First-principles data

crystal & space group & method & remark & result \\
\hline
PuIn₂KI₆ & R3, no. 146 & r2SCAN+rVV10 & - & effective density of valence states at 300 K 1.3e+19 per cm³; distance to the next valence band of its spin 0.15 eV; distance to the valence top of the other spin 0.15 eV \\
Mn₈Bi₃LaO₂₀ & Pm, no. 6 & r2SCAN+U & - & mean Bader basin volume (La) 17.3 Å³; mean Bader basin volume (Bi) 16.5 Å³; mean Bader basin volume (Mn) 7.9 Å³; mean Bader basin volume (O) 12.3 Å³ \\
MgNi₃P₄O₁₄ & P2₁/c, no. 14 & r2SCAN+U & - & mean Bader charge (Mg) 1.81 e; mean Bader charge (Ni) 1.43 e; mean Bader charge (P) 3.88 e; mean Bader charge (O) -1.54 e \\
NiV₂Ge & P4/mmm, no. 123 & r2SCAN & - & interband ε2 (3 eV) 16; interband ε2 (5 eV) 11 \\
Pd2CuAl3 & P-3m1 & r2SCAN & - & absorption of a small sphere in water (400 to 700 nm) 21 μm²/μm³; absorption of a small sphere in water (700 to 1350 nm) 5.4 μm²/μm³ \\
Sc3PtCu2 & P-3m1 & r2SCAN & - & unscreened plasma energy of free electrons 4.22 eV; lowest plasmon 12.93 eV; plasmonic quality −ε1/ε2 at 633 nm 0.63; sunlight absorbed by an opaque piece 40 %; daylight through a 10 nm film 56 %; width of hyperbolic range 0.00 eV \\
AgZn2In & Cm & r2SCAN & - & states at the Fermi level 0.27 per eV per atom \\
AlZrSc₂N & P4/mmm, no. 123 & r2SCAN & - & field gradient Vzz (Sc) -7.44 ×10²¹ V/m²; field gradient's asymmetry (Sc) 0.37; quadrupole coupling size (Sc) 39.6 MHz; highest NQR line (Sc) 8.36 MHz; field gradient Vzz (Zr) -17.5 ×10²¹ V/m²; field gradient's asymmetry (Zr) 0.00 \\
RhRuBaP₂ & I4̄m2, no. 119 & r2SCAN & - & mean interband ε2 from 800 to 2500 nm 10 \\
Ga₂NbZr₃C₂ & P3m1, no. 156 & r2SCAN & metallic, and in good metals electrons carry most of the heat & electronic thermal conductivity by Wiedemann Franz at 300 K 15 W/(m K); bulk over shear modulus 1.51; longitudinal sound speed 6.38 km/s; transverse sound speed 3.79 km/s; mean sound speed 4.19 km/s; Debye temperature 492 K; minimum lattice thermal conductivity 1.2 W/(m K) \\
La3PtSe2 & Immm & r2SCAN+rVV10 & - & states at the Fermi level per eV per atom of its element (La 5d) 1.18; states at the Fermi level per eV per atom of its element (La 4f) 0.11; states at the Fermi level per eV per atom of its element (Pt 5d) 0.16; states at the Fermi level per eV per atom of its element (Se 4p) 0.077 \\
strontium hydroxide fluoride & Pmn2₁, no. 31 & r2SCAN & - & mean electron effective mass 0.51 electron masses \\
Sn2TeS3 & C2/m & r2SCAN+rVV10 & - & electron mass (at 4° from the normal to the ab plane) 0.29 m_e; electron mass (along b) 0.53 m_e; electron mass (at 4° from a) 0.91 m_e \\
Ag₂Mg₃Sr₄ & C2/m, no. 12 & r2SCAN & - & nearest neighbours (Mg–Ag) 2.86 Å; nearest neighbours (Sr–Ag) 3.30 Å \\
CoIr2 & Immm & r2SCAN & - & plasma frequency 6.60 eV; rms Fermi velocity 4.40 ×10⁵ m/s; resistivity times mean free path 5.47 ×10⁻¹⁶ Ω m²; lowest plasma frequency 5.88 eV; highest plasma frequency 7.37 eV; resistivity times mean free path along best axis 4.57 ×10⁻¹⁶ Ω m² \\
Ca₅Ge₂As₆ & Pbam, no. 55 & r2SCAN & - & volume 24.4 Å³ per atom \\
SrSeO3 & P1 & r2SCAN & - & electron density of states mass 3.9 m_e; effective density of conduction states at 300 K 2e+20 per cm³; distance to the next conduction band 0.07 eV; hole density of states mass 16 m_e; effective density of valence states at 300 K 1.7e+21 per cm³; distance to the next valence band 0.12 eV \\
In₂Rh₃S₂ shandite & - & r2SCAN & - & interband ε2 (3 eV) 9.3; interband ε2 (5 eV) 8.3 \\
BeRbCl₃ & C2/m, no. 12 & r2SCAN+rVV10 shifted to the HSE06 gap & - & refractive index at long wavelengths 1.65; electronic permittivity 2.72; refractive index at 589 nm 1.66; birefringence at long wavelengths 0.021; birefringence at 589 nm 0.022; Abbe number 56 \\
RuTbSi & Pnma, no. 62 & r2SCAN & - & bulk modulus 138 GPa \\
Gd₃SiI₃ & I4₁32, no. 214 & r2SCAN+rVV10 & - & elastic constant (C11) 88.8 GPa; elastic constant (C12) 10.8 GPa; elastic constant (C44) 18.1 GPa \\
Zr6CoSi2 & P-62m & r2SCAN & - & unscreened plasma energy of free electrons 3.41 eV; least unscreened plasma energy over polarisations 2.63 eV; lowest plasmon 17.16 eV; plasmonic quality −ε1/ε2 at 633 nm 0.04; sunlight absorbed by an opaque piece 42 %; daylight through a 10 nm film 23 % \\
RuNaRbO₄ & P2₁/m, no. 11 & r2SCAN & - & nearest neighbours (Ru–O) 1.75 Å; nearest neighbours (Na–O) 2.36 Å; nearest neighbours (Rb–O) 2.78 Å \\
CsCl-type TlLa & - & r2SCAN & - & nearest neighbours (La–Tl) 3.44 Å \\